[Pb(C6H4O2)2]²⁻ dissolved in water, distorted seesaw, singlet, ligand bound by 4 phenolic O; ligand, in any protonation state: catecholate; ωB97M-V/SMD//B3LYP-D4 with no outer waters; intrinsic atomic orbital charge on Pb: 1.09 e; mean intrinsic atomic orbital charge per catecholate ligand: -1.54 e